First-principles data

Formula  Case  Functional  Remark  Result
EtOH adsorbed on bare IrO2(110)  coverage 0.83 per nm², intact  vdW-DF2  the thin slab distorts; at best metastable, as a reacted form is lower in r2SCAN+rVV10  shortest adsorbate–surface O–Ir distance 2.16 angstrom
H2O* on Ir(211) at an EtCp precoverage of 1.6 nm⁻²  slab cell with a surface area of 1.82 nm²  rev-vdW-DF2  -  shortest O-Ir distance (adsorbate O, surface Ir) 2.31 angstrom; maximum O-H bond length within the adsorbate 0.99 angstrom